Simulation summary

## C7H5P (Pc, No. 7)
DFT-LDA results
remark: doubtful
orientationally averaged effective hole mass (harmonic average): 3.326 m₀

## Ta3NbC2 (C2/m, No. 12), +1.5% biaxial strain in the (001) plane
DFT (PBEsol) results
near-Fermi-level density of states (DOS, window half-width ≈ 0.4 eV): 0.323 states/eV per atom
E_strain: 9.391 meV atom⁻¹
direction-averaged in-plane stress σip (positive for tension): 7.138 GPa

## HgMg5S4Te2 (P3m1, No. 156)
DFT (PBEsol) results
calculated Eg (direct): 0.428 eV

## Ni2Mo3W3 (P4mm, No. 99)
DFT-LDA results
near-Fermi-level density of states (DOS, window half-width ≈ 0.2 eV): 0.818 states/eV per atom

## NiCaO2 (Pmmn, No. 59), at 2 GPa
HSE06 hybrid DFT results
highest spin moment of any atom: 1.728 μ_B

## GaScY6N8 (P2/m, No. 10), +3% biaxial strain in the (001) plane
r2SCAN meta-GGA results
cell volume per atom: 14 Å³/atom

## Cd6Cu (R-3)
DFT-LDA results
remark: doubtful: it relaxed to a cell whose proportions differ from the given one's by over 8%
cell volume per atom: 18 Å³/atom

## zinc-blende BeS (F-43m, No. 216), +1% biaxial strain in the (001) plane
HSE06 hybrid DFT results
calculated Eg (direct): 6.783 eV
orientationally averaged effective hole mass (harmonic average): 0.483 m₀
E_strain: 1.534 meV atom⁻¹
direction-averaged in-plane stress σip (positive for tension): 1.759 GPa

## PtSn3S7Te (R3m, No. 160), +3% uniaxial strain along [0001]
r2SCAN meta-GGA results
remark: doubtful
CBM effective mass: 0.54 m₀

## Pb6S2SeTe3 (C2/m, No. 12), +1.5% biaxial strain in the (001) plane
HSE06 hybrid DFT results
onset of the high-absorption region (α ≥ 10/μm): 1.774 eV
optical reflectivity at a wavelength of 589 nm: 53.07 %
optical extinction coefficient at a wavelength of 589 nm: 1.382
refractive index at 193 nm: 0.855
optical extinction coefficient at a wavelength of 193 nm: 1.440

## InAg2SeS2 (Cc, No. 9), +1% biaxial strain in the (001) plane
r2SCAN meta-GGA results
cell volume per atom: 25 Å³/atom

## CuCo3TiTa (R3m, No. 160), +1.6% uniaxial strain along [0001]
HSE06 hybrid DFT results
cell volume per atom: 12 Å³/atom

## InAuGeS4 (I-4, No. 82)
PET-OMAD-S+D3(BJ) (machine-learned potential) results
formation energy from the elements: -0.4 eV atom⁻¹

## rorisite (CaFCl), -2.4% biaxial strain in the (001) plane
GW (G0W0 from LDA) results
calculated bandgap: 8.8 eV

## PdK2O2 (Immm, No. 71)
r2SCAN meta-GGA results
compression modulus: 64 GPa

## SnHg2STe2 (C2/m)
DFT (PBEsol) results
near-Fermi-level density of states (DOS, window half-width ≈ 0.4 eV): 0.316 states/eV per atom

## PdCs2S2 (Immm, No. 71)
SevenNet-l3i5+D3(BJ) (machine-learned potential) results
formation energy from the elements: -1.0 eV atom⁻¹

## PtTaHf2S8 (P3m1, No. 156)
r2SCAN meta-GGA results
near-Fermi-level density of states (DOS, window half-width ≈ 0.4 eV): 0.207 states/eV per atom

## ZnCdMg2Te4 (Cm, No. 8), -1% uniaxial strain along [001]
HSE06 hybrid DFT results
cell volume per atom: 33 Å³/atom

## Mo6WNb (P4/mmm, No. 123)
DFT (PBEsol) results
optical reflectivity at a wavelength of 589 nm: 59.58 %
refractive index at 589 nm: 4.093
refractive index at 193 nm: 0.813

## VPbO2H (P4/mmm, No. 123)
SevenNet-l3i5 (machine-learned potential) results
remark: doubtful: it relaxed to a cell whose proportions differ from the given one's by over 8%
cell volume per atom: 12 Å³/atom

## NiPd2 (I4/mmm, No. 139), spins ferromagnetic
DFT (PBEsol) results
cell volume per atom: 13 Å³/atom

## MgFeRh4Al2 (P4/mmm)
r2SCAN+rVV10 results
total magnetic moment per atom: 0.6 μB per atom

## GaNi2Co (P4/mmm, No. 123)
DFT (PBEsol) results
cell volume per atom: 11 Å³/atom

## CaLaY2Te4 (P2/m)
PET-OMAD-S (machine-learned potential) results
Hill-averaged shear modulus GH: 19.98 GPa
Hill-averaged Young's modulus: 53.85 GPa
Poisson's ratio from the Hill-averaged bulk and shear moduli: 0.347
polycrystalline longitudinal sound velocity: 3.752 km/s
polycrystalline shear wave velocity: 1.815 km/s
θD from elastic constants: 196.2 K

## BeZnSn2As4 (I-42m)
SCAN results
formation energy from the elements: -0.2 eV atom⁻¹

## Sc4Ba3O9 (R-3, No. 148)
rigid-ion Morse (force field) results
compression modulus: 130 GPa

## NbI5 (P-1, No. 2), at 6 GPa
HSE06+D3(BJ) results
calculated Eg (direct): 0.884 eV
orientationally averaged effective hole mass (harmonic average): 0.347 m₀

## Au4In3Sb3 (P3m1)
DFT (PBEsol) results
near-Fermi-level density of states (DOS, window half-width ≈ 0.2 eV): 0.367 states/eV per atom

## RhRb3H6 (Fm-3m, No. 225), at 3 GPa
HSE06 hybrid DFT results
onset of the high-absorption region (α ≥ 10/μm): 5.689 eV
optical reflectivity at a wavelength of 589 nm: 9.171 %
refractive index at 589 nm: 1.869
optical extinction coefficient at a wavelength of 589 nm: 0.000
refractive index at 193 nm: 2.284
optical extinction coefficient at a wavelength of 193 nm: 1.577

## Nb3TiCN3 (R3m, No. 160), -4.5% biaxial strain in the (10-10) plane, other dimensions held
r2SCAN meta-GGA results
near-Fermi-level density of states (DOS, window half-width ≈ 0.2 eV): 0.338 states/eV per atom
E_strain: 109.8 meV atom⁻¹
direction-averaged in-plane stress σip (positive for tension): -40.51 GPa

## La2CuN3 (Immm), -1.2% biaxial strain in the (100) plane
MACE-MPA-0 (machine-learned potential) results
E_strain: 3.905 meV atom⁻¹
direction-averaged in-plane stress σip (positive for tension): -3.487 GPa